Calculated properties

CdAl4As4S (R3m, rhombohedral) by DD-r2SCANH with spin-orbit coupling => Eg^dir − Eg (DD-r2SCANH) 0.15 eV